- strontium orthogermanate [P21/c], Sn(Ge) center, 1 in every 4 substituted: HSE06 substitution energy 1.93 eV
- MgScGaSe4 [P222]: MGGAC hole mass (harmonic mean over directions) 1.309 m_e
- SbAsS3 [Pnma], Hg(Sb) center, 1 in every 8 substituted: LDA (remark: doubtful: it includes the strain energy of another functional's geometry) substitution energy 1.37 eV
- Zr3Ti2TaN6 [C2/m]: PET-OMAD-S (machine-learned potential) formation energy -1.82 eV/atom
- Ba4Hg2AsP3 [Cm]: MACE-MPA-0 (machine-learned potential) bulk modulus 37 GPa
- BaCuSi [P4/nmm], neutral H interstitial, 24-atom cell, from the pure elements: HSE06 (remark: doubtful: it includes the strain energy of another functional's geometry) formation energy -0.23 eV
- TiMo2SiC4 [P3m1], neutral O(i) center, 32-atom host supercell, chemical potentials taken from the elemental phases: LDA (remark: doubtful: it includes the strain energy of another functional's geometry) formation energy -2.23 eV
- Cr5B2Ge [I4/mcm], neutral C(i) center, 32-atom host supercell, chemical potentials taken from the elemental phases: rev-vdW-DF2 (remark: doubtful: it includes the strain energy of another functional's geometry) formation energy 1.71 eV